Computed values

baddeleyite (ZrO2), tantalum on the zirconium site (TaZr), charge 0, spin 1/2, about C1 symmetry, nucleus: Zr with 7 O at 2.05 to 2.28 Å, 3.44 Å from the atom with the most spin by DFT-HSE06 (remark: not checked against measurements) → quadrupole coupling eQVzz/h of ⁹¹Zr -23.2 MHz, field-gradient asymmetry η 0.14